Q: What does HSE06+SOC give for In0.125Al0.625Ga0.25N/GaN on GaN(0001) (remark: this method failed a lab check: barrier for holes)?
A: The valence band offset ΔEv (positive if lower in GaN) is -0.261 eV.

Task: estimate the r2SCAN with HSE06 band edges result for NbC on GaN(10-10) (remark: this method failed its lab check).
Answer: φBn 0.64 eV and φBp 2.52 eV

Task: estimate the r2SCAN+rVV10 result for RhTe(10-11) on a LuNbO4(010) substrate (remark: this method failed a lab check: work of separation).
Answer: ideal work of separation 0.46 J m-2

Q: What does r2SCAN+rVV10 give for Ni(001)/Ti-ended Ti2AlC(0001)?
A: The metal–substrate distance is 2.11 Å.

Task: estimate the r2SCAN with hybrid band edges result for an AlPO4/SiGe3 stack (remark: a learned potential made the glass; this method failed its lab check).
Answer: electron injection barrier 3.928 eV and hole injection barrier 4.32 eV

Task: estimate the a dielectric-dependent hybrid+SOC result for KNbO3/SrHf0.25Sn0.75O3 on KNbO3(001).
Answer: valence band offset ΔEv (positive if lower in SrHf0.25Sn0.75O3) 0.681 eV, computed band gap of KNbO3 2.889 eV and computed band gap of SrHf0.25Sn0.75O3 5.510 eV

Task: estimate the r2SCAN with HSE06 band edges result for crystalline MoAlC2/HfSiO4, interfacial oxygen 2 nm⁻² (remark: a learned potential made the glass; doubtful).
Answer: φBp 4.776 eV

Q: What does r2SCAN+rVV10 with HSE06 band edges give for Ibam Ba2ZnSb2(010) on Aea2 Si2CN4(100)?
A: The valence band offset ΔEv (positive if lower in Si2CN4) is 3.35 eV and the conduction band offset ΔEc (positive if lower in Si2CN4) is -1.80 eV.

Task: estimate the r2SCAN with HSE06 band edges result for a HfPd3 contact on AlAs(001) (remark: this method failed its lab check).
Answer: φBn 0.97 eV and φBp 1.02 eV

Task: estimate the r2SCAN+rVV10 with HSE06 band edges result for Cu(111)/MgGa2O4(001).
Answer: φBn 1.76 eV

Task: estimate the r2SCAN+rVV10 with HSE06 band edges result for a film of SrAgP(10-10) on VS4(11-1).
Answer: valence band offset ΔEv (positive if lower in VS4) 1.46 eV and conduction band offset ΔEc (positive if lower in VS4) 0.84 eV

Task: estimate the r2SCAN+rVV10 result for P42/n Nb3Si(100) on I4/m Nb5Se4(100).
Answer: ideal work of separation 2.15 J m-2, minimum distance across the interface d_min 2.51 Å and contact potential difference 0.28 eV

Q: What does r2SCAN give for Pt substituting for Au at the Au(001)/β-Ga2O3(100) interface (2.83×10¹⁴ per cm²) (remark: an idealized interface; this method failed its lab check on Si and Ge)?
A: The energy on the substitutional site in the first atomic layer of Au relative to the main interface site is 0.44 eV, the substitutional impurity energy in the second atomic plane of gold, referenced to the principal interface site is 0.00 eV and the site energy w.r.t. the main interface site (substitutional, bulk-like Au) is -0.07 eV.

Task: estimate the r2SCAN+rVV10 result for Mo3Ge(100) on a δ-NbN(100) substrate.
Answer: ideal work of separation 2.95 J m-2, minimum distance across the interface d_min 2.15 Å and contact potential difference 1.07 eV

Q: What does r2SCAN with HSE06 band edges give for crystalline NbPt/Al2O3 (remark: a learned potential made the glass; doubtful)?
A: The φBp is 4.085 eV.

Q: What does HSE06 give for F-43m CdSe(110) on P-4m2 AlInAs2(112) [zincblende (110)], fit 2 (remark: not checked against measurements)?
A: The valence band offset ΔEv (positive if lower in AlInAs2) is -0.83 eV and the conduction band offset ΔEc (positive if lower in AlInAs2) is -0.86 eV.

Task: estimate the HSE06+SOC result for the Hg0.25Mg0.75Se0.0625Te0.9375/MgTe heterojunction grown on CdTe(001).
Answer: conduction band offset ΔEc (positive if lower in Hg0.25Mg0.75Se0.0625Te0.9375) 0.829 eV, valence band offset ΔEv (positive if lower in MgTe) 0.341 eV, computed band gap of Hg0.25Mg0.75Se0.0625Te0.9375 1.765 eV and computed band gap of MgTe 2.935 eV

Q: What does r2SCAN+rVV10 with HSE06 band edges give for a film of Sr3GeO(100) on GaAs(110)?
A: The valence band offset ΔEv (positive if lower in GaAs) is 0.78 eV and the conduction band offset ΔEc (positive if lower in GaAs) is 0.13 eV.

Q: What does r2SCAN+rVV10 with HSE06 band edges give for a film of tetragonal GeO2(110) on Ba2HfS4(110)?
A: The valence band offset ΔEv (positive if lower in Ba2HfS4) is -2.71 eV and the conduction band offset ΔEc (positive if lower in Ba2HfS4) is -0.58 eV.

Task: estimate the r2SCAN+rVV10 result for SiTe2(01-11) on a cubic SrZrO3(100) substrate (remark: this method failed a lab check: work of separation).
Answer: ideal work of separation 0.45 J m-2

Q: What does r2SCAN+rVV10 give for Y3Ge4(001) on a Xe(111) substrate?
A: The minimum distance across the interface d_min is 3.45 Å and the interface dipole potential is 0.74 eV.

Q: What does r2SCAN+rVV10 with HSE06 band edges give for a film of BiO2(100) on InGaP2(112) [zincblende (110)]?
A: The valence band offset ΔEv (positive if lower in InGaP2) is -1.56 eV and the conduction band offset ΔEc (positive if lower in InGaP2) is -1.03 eV.

Task: estimate the r2SCAN+rVV10 result for monolayer PtSe2/Ag(110).
Answer: unrelaxed work of adhesion 0.900 J m-2, interlayer spacing at the contact 2.397 Å, contact work function 4.175 eV and vacuum level shift on adding the 2D layer 0.582 eV

Q: What does r2SCAN+rVV10 with HSE06 band edges give for a film of Ag2ZnSnS4(001) on AlInP2(001) [zincblende (100)]?
A: The valence band offset ΔEv (positive if lower in AlInP2) is -0.91 eV and the conduction band offset ΔEc (positive if lower in AlInP2) is -1.77 eV.